Calculated properties

PBEsol predicts that AgZr2 (001) (I4/mmm) (film 17.9 angstroms in thickness) has a mean distance to the nearest neighbour of 2.968 Å, a distance between the film's outermost nuclei of 15.62 Å and a shortest distance between two atoms of 2.948 Å.